[MACE-MPA-0 (machine-learned potential)] Ca2Rh3AlSi4 (#115), neutral point defect V_Ca, 30 atoms per supercell, pure elements as reference: defect formation enthalpy ΔHf = 3.2 eV
[DFT-PBEsol] Ag3Mn3VSe8 (#166), neutral interstitial vanadium, 30 atoms per supercell, pure elements as reference: defect formation enthalpy ΔHf = 0.4 eV
[SOGGA] CdGa2Se2Te2 (#1), neutral point defect F_i, 35 atoms per supercell, pure elements as reference (remark: doubtful: it includes the strain energy of another functional's geometry): defect formation enthalpy ΔHf = -1.7 eV
[DFT-r2SCAN] GaAl3N3P (Amm2), neutral N-on-P antisite, 64-atom cell, from the pure elements: defect formation enthalpy ΔHf = -3.1 eV
[MS0] Ga3AlP2Sb2 (C2), neutral Sb vacancy, 32-atom cell, from the pure elements (remark: doubtful: it includes the strain energy of another functional's geometry): defect formation enthalpy ΔHf = 3.3 eV
[MACE-MPA-0 (machine-learned potential)] Zr4AlN2 (Cmcm), neutral O interstitial, 28-atom cell, from the pure elements: defect formation enthalpy ΔHf = -3.6 eV
[DFT-PBEsol] SrMnP (#129), neutral point defect V_Sr, 24 atoms per supercell, pure elements as reference: defect formation enthalpy ΔHf = 2.1 eV
[DFT-r2SCAN] MgLaPt4Al2 (R-3m), neutral La-on-Mg antisite, 32-atom cell, from the pure elements: defect formation enthalpy ΔHf = 2.5 eV
[DFT-r2SCAN] Ga4Al3As7 (#1), neutral point defect As_Ga (site 2 of 2), 42 atoms per supercell, pure elements as reference: defect formation enthalpy ΔHf = 2.4 eV
[DFT-PBEsol] Pb4S3Te (#38), neutral point defect Pb_Te, 32 atoms per supercell, pure elements as reference: defect formation enthalpy ΔHf = 2.4 eV
[PBEsol+D3] Al3N2P (Cm), neutral P vacancy (site 1 of 2), 36-atom cell, from the pure elements (remark: doubtful: it includes the strain energy of another functional's geometry): defect formation enthalpy ΔHf = 1.8 eV
[DFT-HSE06] MgHgZn3Te5 (#8), neutral point defect Mg_Zn (site 3 of 3), 30 atoms per supercell, pure elements as reference (remark: doubtful: it includes the strain energy of another functional's geometry): defect formation enthalpy ΔHf = -0.8 eV
[SevenNet-0 (machine-learned potential)] HfZrTi2N4 (#166), neutral point defect H_i, 32 atoms per supercell, pure elements as reference: defect formation enthalpy ΔHf = 1.1 eV
[DFT-PBEsol] W4Mo3 (#160), neutral point defect V_W (next to 1 Mo and 7 W), supercell of 28 atoms, under molybdenum-rich conditions: defect formation enthalpy ΔHf = 3.4 eV
[MS1] Rh2CoAl4 (#123), neutral point defect Rh_Co, 28 atoms per supercell, pure elements as reference (remark: doubtful: it includes the strain energy of another functional's geometry): defect formation enthalpy ΔHf = -1.1 eV
[PET-MAD-S 1.6 (machine-learned potential)] Mg5In2Ga (C2/m), neutral Mg interstitial, 32-atom cell, from the pure elements: defect formation enthalpy ΔHf = 1.0 eV